r2SCAN+U+rVV10 gives chromium titanium bromide (CrTiBr6) (P-31c, no. 163) a B0 of 18 GPa.

r²SCAN gives vanadium technetium germanide (VTc2Ge) (Fm-3m, no. 225) a B0 of 265 GPa.

r²SCAN gives the Sr-Ga compound Sr5Ga2 (C2/c, no. 15) a B0 of 19 GPa.

r²SCAN gives A15 IrV3 a B0 of 257 GPa.